Calculated properties

[DD-PBE0] tetragonal perovskite BaTiO3: median optical transition energy = 8.522 eV
[PBEsol] TaWRh4Ni2 [Cm], (2,2) superlattice: heat of formation = -0.4 eV atom⁻¹
[PBEsol] CdHgSe2 [P4/mmm], 1 + 1 superlattice: cell volume per atom = 23 Å3/atom
[PBEsol] NiPdB [P4/nbm], 2 + 2 superlattice: D(E) averaged from about 0.4 eV below to about 0.4 eV above EF = 0.572 states/eV per atom
[r²SCAN] Pd4Al3Ga3 [P2/m], 1 + 1 superlattice: heat of formation = -0.7 eV atom⁻¹
[rVV10] Ni3GaTe2, ultrathin sheet, two monolayers stacked with a 180° twist, tellurium above gallium: electron work function = 4.4 eV
[PET-MAD-S 1.6 (machine-learned potential)] Pd2AgSn [Fm-3m]: cell volume per atom = 17 Å3/atom
[PBEsol+D3] Rb2CuAuC4 [P4/mmm], (3,3) superlattice: cell volume per atom = 24 Å3/atom
[optB88-vdW] RbZnAs [P6_3/mmc]: cell volume per atom = 29 Å3/atom
[MACE-MPA-0 (machine-learned potential)] ReMoB2 [I-4m2], (1,1) superlattice: Debye temperature derived from elastic moduli = 558.0 K
[PBEsol] ordered Ta0.5Nb0.5Co3 [P4/mmm], (2,2) superlattice: D(E) averaged from about 0.4 eV below to about 0.4 eV above EF = 1.099 states/eV per atom
[r²SCAN] ordered PtIn0.5Ga0.5Si [P2_1/m], (2,2) superlattice: D(E) averaged from about 0.4 eV below to about 0.4 eV above EF = 0.304 states/eV per atom